DFT results

r2SCAN+U and HSE06 gives Zn3CoFe8O16 (space group P-4m2) (remark: signs depend on the cell's orientation) a piezoelectric constant d15 of 0.1 pC/N and a piezoelectric constant d31 of 0.1 pC/N.